PET-MAD-S 1.6 (machine-learned potential) run on titanium aluminum carbide 312 (Ti3AlC2) (P6_3/mmc), Sb_Al, substituted fraction x = 1/8 finished: substitution energy E_sub = -0.6 eV
r²SCAN+D3(BJ)-ATM run on Cd3STe2 (P3m1), (11-20) surface, 4.4 Å film finished: surface energy = 0.3 J/m^2
SOGGA11 run on Cr2Ir9Ni (P4/mmm), Ni_Cr[0], relative to the pure elements, supercell of 48 atoms (remark: doubtful: it includes the strain energy of another functional's geometry) finished: E_form = 1.2 eV
TPSS run on monoclinic HO2Yb finished: cell volume per atom = 10 Å^3/atom
SCAN run on Ge4SiSn (Pm), Pb_Sn (next to 3 Ge and 1 Si), substituted fraction x = 1/4 (remark: doubtful: it includes the strain energy of another functional's geometry) finished: substitution energy E_sub = 0.5 eV
DFT (r2SCAN) run on Se3V2(110) slab (P-1), 8.0 Å slab (remark: not the ground state; doubtful) finished: net magnetization = 0.7 Bohr magnetons per atom
r²SCAN+D3(BJ) run on Mo3S4Se6W2 (Cm), two-dimensional (2D) nanosheet, 2-layer (remark: doubtful) finished: electron affinity (EA) = 4.0 eV
DFT (r2SCAN) run on CuIn3Sr(100) slab (I4mm), 4.5 Å slab finished: average nearest-neighbor distance ⟨dNN⟩ = 2.731 angstrom, distance between the top and bottom atomic planes of the slab = 2.696 angstrom, shortest interatomic distance = 2.599 angstrom
HSEsol run on GeO4Si(010) slab (Cmmm), 9.2 Å slab finished: ionization energy = 8.8 eV
DFT (LDA) run on CaGaScZn, film with its surfaces parallel to the (110) planes, with a thickness of about 7 Å finished: DOS within ~0.2 eV of EF = 0.654 states/eV per atom
HISS run on Co2MnSe6 (C2/m), two-dimensional (2D) nanosheet, 2-layer (remark: doubtful: the cells may be in different spin or electronic states, so their differences needn't come from the stated change) finished: spin polarisation near the Fermi level = 5.86 %
SG4 run on Cu2LaO2Te2Y (P4mm), As_Te (site 1 of 2), substituted fraction x = 1/8 finished: substitution energy E_sub = 0.5 eV
HISS run on Nb4AlSiC2 (P-6m2), (11-20) surface, 7.8 Å film finished: calculated band gap Eg = 0.0 eV
DFT (r2SCAN) run on MgSn2Y(100) slab (I4/mmm), 6.8 Å slab finished: vacuum work function = 3.6 eV
DFT (PBEsol) run on D022 Ga3Hf finished: DOS within ~0.4 eV of EF = 0.276 states/eV per atom
DFT (LDA) run on diyttrium carbide electride(11-20) slab (R-3m), 10.7 Å slab finished: calculated band gap Eg = 0.0 eV; vs lab value: bulk Y2C (R-3m): band gap = 0 eV (metallic, no gap)
DFT (PBEsol) run on Cu2InMg (Fm-3m) (remark: without LO-TO splitting) finished: ω_max(Γ) = 250 cm⁻¹
HSE12+SOC run on La3Al3Si (Imm2), (010) surface, 6.6 Å film finished: calculated band gap Eg = 0.0 eV
DFT (r2SCAN) run on Cd3O8Sn2Zn (Pm), V_Sn[0] (site 1 of 2), 28 atoms/cell finished: average outward displacement of the defect's nearest neighbors = 0.238 angstrom, largest atomic shift in the host crystal = 0.358 angstrom
hybrid DFT (HSE06) run on NbRuTaW (F-43m) finished: average vF = 5.891 10⁵ m/s
DFT (PBEsol) run on Au4Cu3Ga (Fmmm) finished: DOS within ~0.4 eV of EF = 0.301 states/eV per atom
hybrid DFT (HSE06) run on MoO9TiW (P4mm) finished: DOS within ~0.4 eV of EF = 0.148 states/eV per atom, spin polarisation near the Fermi level = -92.91 %, largest atomic spin magnetic moment = 0.678 μ_B
hybrid DFT (HSE06) run on SrAuP (P-6m2), (11-20) surface, 10.6 Å film (remark: doubtful: it includes the strain energy of another functional's geometry) finished: surface energy = 0.8 J/m^2
DFT (PBEsol) run on Zr5TiSn2 (Pm) finished: formation energy from the elements = -0.4 eV/atom
rev-vdW-DF2 run on Ba4Ge8In2PbPt4Sn (I4mm) finished: DOS within ~0.4 eV of EF = 0.363 states/eV per atom
GW (G0W0@r²SCAN) run on calcium nitride hydride (Ca2NH) (R-3m), (11-20) facet, 10.6 Å slab finished: calculated Eg^dir = 2.419 eV
PET-OMat-S+D3(BJ) (machine-learned potential) run on copper indium telluride (CuInTe2) (Pmn2_1), (100) facet, 11.0 Å slab finished: surface energy = 0.5 J/m^2
PET-OMat-S (machine-learned potential) run on Ni2SbSc (P6_3/mmc) finished: K0 = 126 GPa
DFT (r2SCAN) run on Bi2Te3-type indium(III) telluride (R-3m), P_In, substituted fraction x = 1/14 (remark: doubtful: it includes the strain energy of another functional's geometry) finished: substitution energy E_sub = 0.7 eV
DFT (r2SCAN) run on MgO4SnZn (Cm) finished: cell length a = 10.53 angstrom, b lattice parameter = 6.045 angstrom, unit-cell parameter c = 6.150 angstrom
DFT (LDA) run on tin arsenide (SnAs), Al_As in a sheet, substituted fraction x = 1/18 finished: substitution energy E_sub = 1.4 eV
DFT (r2SCAN) run on Ag2S3(100) slab (Fdd2), 6.0 Å slab finished: electron affinity (EA) = 4.7 eV